First-principles data

CuF₄Na₂ [P2₁/c] by r²SCAN -> maximum atomic magnetic moment μ_max 0.77 μ_B, magnetisation μ_0M 0.14 T, ferromagnetic stabilization energy relative to the lowest competing magnetic order 0.0 meV per magnetic atom
V5ZnB4 [P4/m] by GGA-PBE -> incompressibility 235 GPa
MnMoO3F3 [P1] by r2SCAN+U -> V/N 13 Å3/atom
BiO₄Pd₂ [I4₁/a] by r2SCAN+rVV10 -> incompressibility 164 GPa
CuMnSeI [P4/nmm], element: Mn by PBEsol+U+V -> average linear-response Hubbard U 5.20 eV, average intersite interaction V with the ligands from linear-response theory 0.13 eV, fraction of d character at the top of the valence band in PBEsol+U+V 50 %
Tl3InCl6 [P21/c] by HSE -> calculated lowest direct bandgap 4.01 eV
GdKO₃Pd [C2/m] by r2SCAN+rVV10 -> modulus of rigidity 51 GPa, Young's modulus of elasticity 128 GPa
NiO₃V [Cmcm], transition: Néel by r2SCAN+U fit to orders -> θ_CW (fit to energies of magnetic configurations) 27 K [measured: NiO3V (triclinic distorted ilmenite, P-1): Curie-Weiss temperature -129.5 K (dc susceptibility)]
HgLi₂O₂ [I4/mmm] by r²SCAN -> magnetic moment per atom 0.0 μB/atom
AlFe₂Ge [Fm3̄m] by r²SCAN -> calculated E_gap 0.0 eV
Cr₂O₆V [C2/m] by r2SCAN+U -> V/N 10 Å3/atom
Fe₃Li₂NbO₈ [Cc] by a test of r2SCAN+U's magnetic order (no splitting calculated) -> mean altermagnetic spin-splitting energy calculated with the HSE06 hybrid functional 0.000 eV